First-principles data

According to transition-state theory on optB88-vdW//r2SCAN+rVV10, phenylphosphonic acid adsorbed on clean ruthenium (0001) surface (1.01 nm² cell, gas at 10 Pa) (remark: not checked against measurements) has a log10 θ<sub>eq</sub> of the intact molecule at 250 °C, neglecting reactions of 0.0.
At the r2SCAN+rVV10 level, the reaction Ta-O + NH3 → Ta-NH2 + H-O of one molecule with one Ta-O bond in amorphous Ta2O5 (at one 2.02 Å bond picked as typical, with the attacked Ta bonded to 6 O, and the leaving O to 2 Ta at an angle of 167° to the bond, before the molecule comes) (remark: a learned potential made the glass) shows a partial charge of the attacked tantalum from Bader analysis of 2.99 e and a leaving O Bader charge of -1.13 e.
At the r2SCAN+rVV10 level, an isolated Mo adatom on Cu(111) with 25% Sb in the top layer (remark: not checked against measurements; functionals disagree on its spin; the added element's arrangement is assumed) shows a hopping barrier along the easiest diffusion direction of 0.178 eV.
According to rev-vdW-DF2, the band of the symmetric N-H stretch of NH2 bonded to Si (2 modes per cell) at the reacting site after the step N-H* + HfCl4 → N-HfCl3* + HCl on Si(100)-(2×1), with one NH2 and one H on each dimer, and every NH2 on the same side of the row (1.2 nm² cell) (remark: the product may have lower forms) has an intensity-weighted average harmonic wavenumber of 3381 1/cm.
According to scalar-relativistic r2SCAN, the B + S system (two neutral atoms in free space) (lowest electronic state found, spin-unrestricted) has a 2M_S at R = 0.07 Å of 3, a 2M_S at R = 0.1 Å of 3, a 2M_S at R = 0.125 Å of 1, a 2M_S at R = 0.15 Å of 1, a 2M_S at R = 0.2 Å of 1 and a 2M_S at R = 0.25 Å of 1.
At the RPBE//rev-vdW-DF2 level, iodine loss from adsorbed SiH<sub>2</sub>I<sub>2</sub> (SiH<sub>2</sub>I<sub>2</sub>* → SiH<sub>2</sub>I* + I*) on the Si/Ti-terminated C54-TiSi<sub>2</sub>(131) slab with bulk axes a < b < c (remark: it probably has a faster way to split) shows an E<sub>TS</sub> − E(gas-phase reactant) of -0.91 eV.
At the r2SCAN+rVV10 level, non-polar orthorhombic (Pbcn) HfO2 with Y on 6.25% of the cation sites, compensating vacancies on 1.56% of the O sites and uncompensated vacancies on 1.56% of the O sites (stress-free, one quasi-random Hf30Y2O62 cell) (remark: an electronic state is unsure) shows an average volume per cation of 36.49 Å^3.
At the r2SCAN+rVV10//rev-vdW-DF2 level, SiI3N(C(CH3)(NCH(CH3)2))(CH(CH3)2) adsorbed on Co/Si-terminated CoSi2(110) (remark: the same calculation in rev-vdW-DF2 missed its lab check; a lower, chelated state may have been missed) shows an adsorbate binding energy (negative = attractive) of -0.95 eV and a formation energy with respect to gaseous CH<sub>4</sub>, NH<sub>3</sub>, SiH<sub>4</sub>, HI and H<sub>2</sub> of 3.97 eV.
At the r2SCAN+rVV10//rev-vdW-DF2 level, SiCl<sub>4</sub> on the Mo/Si-terminated (110) surface of tetragonal MoSi<sub>2</sub> (remark: the same calculation in rev-vdW-DF2 missed its lab check on binding energies) shows a free energy of adsorption with harmonic vibrational contributions at 200 °C and 10 Pa of -0.44 eV, a free energy of adsorption with harmonic vibrational contributions at 300 °C and 10 Pa of -0.21 eV and a free energy of adsorption with harmonic vibrational contributions at 400 °C and 10 Pa of 0.02 eV.
At the rev-vdW-DF2//r2SCAN+rVV10 level, the reaction Zn* + Cl* + HNMe2(g) → Zn(NMe2)* + HCl(g) at a top Zn atom (originally bonded to 4 Cl) on (100) surface of δ-ZnCl<sub>2</sub> (1.82 nm² cell) (remark: not checked against measurements) shows a reaction energy for uptake of the ligand of 0.56 eV.
According to transition-state theory on rev-vdW-DF2//r2SCAN+rVV10, the reaction MoOCl4 → MoOCl3* + Cl* at a full inhibitor layer of ethanol (bound by EtOH → C2H5O* + ½ H2; 6.7 per nm²) on pristine (100) surface of TiN (1.78 nm² cell, gas at 10 Pa) (remark: not checked against measurements; a product has no bond to the surface, and might desorb; each molecule is taken to wait as the bound ion; with estimated vibrations) has a log10(k_−1/s⁻¹) for the reverse step at 400 °C of 7.9.
At the r2SCAN-D4//ωB97X-D3(BJ) level, dissociative electron ionisation of isolated LaCl<sub>3</sub>(PH<sub>3</sub>) (products: LaCl<sub>3</sub>, PH<sub>3</sub>⁺, 2 e⁻) (remark: not checked against measurements) shows a 0 K thermochemical threshold energy of 10.32 eV.
At the r2SCAN+rVV10 level, a cluster of 5 Ni atoms on graphene (lowest flat-lying form) shows a smallest Ni-Ni separation within the cluster of 2.25 Å, a shortest bond length to surface C of 1.94 Å, a Bader net charge on the supported cluster (positive = electron-deficient) of 0.94 e, a Σm_Hirshfeld over the cluster atoms (spin only) of 0.1 Bohr magnetons and a metal–support adhesion energy of the whole cluster, with the free cluster held in its adsorbed shape (positive if bound) of 1.57 eV.
According to rev-vdW-DF2//r2SCAN+rVV10, SiHCl<sub>3</sub> adsorbed on NH<sub>2</sub>/NH<sub>3</sub>-terminated AlN(0001), 3 NH<sub>2</sub> and 1 NH<sub>3</sub> per 4 top Al atoms (coverage 1.00 per nm², intact) (remark: not checked against measurements; the slab has an unscreened polarization field) has an electronic adsorption energy ΔE<sub>ads</sub>, exothermic negative of -0.34 eV.
According to DFT-r2SCAN, B3 (zinc blende) Al<sub>0.67</sub>Sc<sub>0.33</sub>N substitutionally doped with 8.33 cation% Ca and 8.33 anion% O (stress-free, one quasi-random Al28Sc16Ca4N44O4 cell) (remark: not checked against measurements) has a relative energy with respect to the wurtzite phase of 138.3 meV per formula unit.
According to r2SCAN+rVV10, H<sub>2</sub>O<sub>2</sub> on α-quartz SiO<sub>2</sub>(0001) with 9.7 geminal silanols per nm² (coverage 0.70 per nm², intact) (remark: this method missed its lab check) has an electronic adsorption energy ΔE<sub>ads</sub>, exothermic negative of -0.63 eV.
According to r2SCAN+rVV10, the reaction H2O(g) → OH* + H* (dissociative adsorption) at the two atoms of one dimer (bare As and bare As) on clean GaAs(001)-β2(2×4) (the dimer is a top one, 2.55 nm² cell) (remark: not checked against measurements) has an adsorption energy of the reactant before it reacts (negative values mean binding) of -0.89 eV and an E<sub>rxn</sub> (product vs. separated reactants) of 1.06 eV.
At the PBEsol + Boltzmann transport level, Pmmn Cu3Al(100) with one adsorbed H atom per cell (92 Å² surface cell, with the a axis shorter than b) (remark: the same calculation in r2SCAN missed its lab check on pure metals) shows a fraction of drift momentum lost in surface scattering, 1 - p (0 if specular) of 0.233, an excess resistivity × film thickness per surface, thick-film limit, mean over current directions of 3.76 μΩ cm nm, a one surface's contribution to (ρ − ρ<sub>0</sub>)d in a thick film with current along [001] of 3.33 μΩ cm nm, a one surface's contribution to (ρ − ρ<sub>0</sub>)d in a thick film with current along [010] of 4.20 μΩ cm nm, a defect cross-section for diffuse scattering of 12.3 Å² and a defect-induced increase in the resistivity-thickness product, scaled to a defect density of 1 nm⁻² of 1.98 μΩ cm nm.
At the PBEsol ΔSCF on r2SCAN+rVV10 geometries level, a surface Hf atom (bonded to 6 O, and to Ru of the adsorbate; 1.9 Å below the adsorbate-free surface's top heavy atom) beside the adsorbed product of the step O-H* + RuCp2 → O-Ru(C5H5)* + CpH on hydroxylated monoclinic HfO<sub>2</sub>(-111) surface (2.3 terminal OH/nm², 2.3 bridging OH/nm²) (coverage 0.76 per nm²) (remark: its lab check passed, but had no case like this; the product may have lower forms; less sure for a transition metal in a compound) shows a XPS chemical shift of Hf 4f7/2 from the substrate component of -0.30 eV.
According to DFT-PBEsol, zinc-doped Hf<sub>0.5</sub>Zr<sub>0.5</sub>O<sub>2</sub> in the polar Pca2_1 phase, Zn on 3.12% of cation sites with compensating V_O on 1.56% of O sites ((111) film at 0% biaxial strain, one quasi-random Zr16Hf15ZnO63 cell, single domain, axis 1 the long one and 3 along the polarization as counted from fluorite) (remark: not checked against measurements) has an elastic constant C<sub>11</sub> of 350 GPa, an elastic constant C<sub>22</sub> of 369 GPa, an elastic constant C<sub>33</sub> of 368 GPa, an elastic constant C<sub>23</sub> of 125 GPa, an elastic constant C<sub>13</sub> of 110 GPa and an elastic constant C<sub>12</sub> of 136 GPa.
At the DFT-r2SCAN level, an In atom (neighbours O at 2.10, 2.11, 2.17, 2.19 and 2.44 Å; nearest metal In at 3.23 Å; 3.72 Å from the defect) at an O vacancy (charge +1; the missing O was bonded to 4 In; nearest metals In at 2.0 Å, In at 2.2 Å, In at 2.3 Å, In at 3.0 Å and Ga at 3.2 Å) in a-InGaO (In:Ga = 3:1) (remark: a learned potential made the glass; it may ionize in a larger cell; this form is never the stable one in HSE06) shows an integrated s spin density within the atom's PAW sphere of 0.006 electrons, a p-orbital spin population in the atom's PAW sphere of 0.001 electrons and a d contribution to the atomic spin moment inside the PAW sphere of 0.001 electrons.
According to DFT (LDA), Ca and Si co-doped wurtzite GaN (16.7% and 16.7% of cation sites, respectively) (stress-free, one quasi-random Ga32Ca8Si8N48 cell, single domain) (remark: not checked against measurements) has an e<sub>31</sub> of -0.49 C m⁻², an e<sub>15</sub> of -0.34 C m⁻² and a piezoelectric modulus e<sub>31</sub>,f of a laterally clamped film of -0.81 C m⁻².
According to optB88-vdW//rev-vdW-DF2, the (10-10) Pd<sub>2</sub>Si surface in P-62m, #189 (outer planes as cut: Si/Pd/Pd/Si at depths of 0.0/0.3/1.5/1.9 Å) (remark: not checked against measurements) has a work function φ of 4.94 eV. In the lab, Pd2Si (P-62m) shows a work function of 5.1 eV (approximate mid-value of reported values).
At the CCSD(T)//ωB97X-D3(BJ) level, the gas-phase dissociative ionization e⁻ + GaH2(OtBu) → GaH(OtBu) + H⁺ + 2 e⁻ (remark: not checked against measurements) shows a 0 K thermochemical threshold energy of 16.98 eV.